Simulation summary

crystal  space group  theory  remark  mean electronic dielectric constant ε_∞  zero-frequency electronic refractive index (directional average)
CsCuC2 (cesium copper carbide)  P42/mmc, No. 131  DFT (PBEsol)  -  3.784  1.945
ordered In0.2Al0.8Sb  I-4m2, No. 119  DFT (PBEsol)  doubtful  12.80  3.578